DFT results

We ran DFT-HSE06 on CaCoPH in R-3m and found that its min. optical phonon freq. at Γ (imag. as negative) is 97.10 1/cm.
We ran DFT-r2SCAN on tetragonal Ti₂CuPd₅ in I4/mmm (under biaxial strain of -3.6% in the (001) plane, other dimensions fixed) (remark: doubtful: two programs disagree under PBEsol) and found that its magnetic moment per atom is 0.14 μB per atom.
We ran r²SCAN+D3(BJ)-ATM on Sb2O2Te in I4/mmm and found that its density of states within about 0.2 eV of the Fermi energy is 0.078 states/eV per atom.
We ran PET-MAD-S 1.6 (machine-learned potential) on trigonal Pb₄CdSnSe₆ in P-3m1 and found that its GH is 20.91 GPa, its modulus of elasticity (Hill average) is 55.10 GPa, its c11 is 74.21 GPa, its c12 is 37.53 GPa, its c13 is 39.47 GPa and its c33 is 72.40 GPa.
When rhombohedral Sc₂InSe in R-3m is calculated with DFT-PBEsol, the heat of formation is -1.05 eV/atom.
When cubic MgZrIrTl in F-43m is calculated with SG4, the heat of formation is -0.29 eV/atom.
When tetragonal Ru₃LiSi₂ in P4/mmm (using the Ru₃ZnSi₂ cell parameters) is calculated with DFT-r2SCAN, the mean nearest-neighbor separation is 2.489 Å and the average distance from the Li site to its 14 nearest neighbors is 2.766 Å.
We ran DFT-HSE06 on cubic ordered TaW₀.₅Mo₀.₅ in Fm-3m and found that its density of states within about 0.2 eV of the Fermi energy is 0.660 states/eV per atom and its ⟨vF⟩ is 7.246 10⁵ m/s.